When IrPt2Te6 [C2/m, No. 12] is calculated with r2SCAN+rVV10, the interband ε2 (3 eV) is 13 and the interband ε2 (5 eV) is 9.4.